DFT results

[DFT-r2SCAN] Ti₃Rh₃Ga₂ intermetallic (space group R3m): bulk elastic modulus = 184 GPa
[DFT-r2SCAN] Mn₂PtZn intermetallic (space group F-43m): Mn-3d N(EF) per eV per Mn atom = 0.61, Pt-5d N(EF) per eV per Pt atom = 0.23, Zn-3d N(EF) per eV per Zn atom = 0.010
[DFT-r2SCAN] Ti₃MnRu₂Al₃ intermetallic (space group P-62m): main component Vzz of the EFG tensor at Al = 1.13 ×10²¹ V/m², EFG asymmetry parameter η at the Al site = 0.60, modulus of the aluminum nuclear quadrupole coupling e²Qq/h = 4.01 MHz, highest ν_NQR(Al) = 1.13 MHz
[DFT-r2SCAN] AsP₂O₇ (space group P1): ratio of bulk to shear moduli (K/G) = 1.33, longitudinal sound velocity = 5.57 km/s, shear-wave speed cs = 3.41 km/s, average sound velocity = 3.77 km/s, ΘD = 483 K, amorphous limit of the lattice thermal conductivity = 1.3 W m-1 K-1
[r2SCAN+U+rVV10] CoSnF₆·6H₂O (space group P-1): ΔHf = -1.57 eV atom⁻¹
[r2SCAN+rVV10] Ba2Cu2SbP (space group P-6m2): absorptive part of the interband relative permittivity at 0.5 eV = 3.4, absorptive part of the interband relative permittivity at 0.75 eV = 0.17, absorptive part of the interband relative permittivity at 1 eV = 0.82, absorptive part of the interband relative permittivity at 1.25 eV = 2.5, absorptive part of the interband relative permittivity at 1.5 eV = 6.5, absorptive part of the interband relative permittivity at 2 eV = 9.9
[DFT-r2SCAN] Ti₄ZnAl₅ intermetallic (space group P4/m): Drude plasma frequency = 2.88 eV, r.m.s. Fermi speed = 3.17 ×10⁵ m/s, figure of merit ρ0λ = 20.0 ×10⁻¹⁶ Ω m², minimum plasma frequency = 2.81 eV, maximum plasma frequency = 3.02 eV, ρλ product along the best axis = 15.6 ×10⁻¹⁶ Ω m²
[DFT-r2SCAN] TiTaRhIr intermetallic (space group I-4m2): absolute value of the spin moment μS at the Ti site (SOC included) = 0.28 μB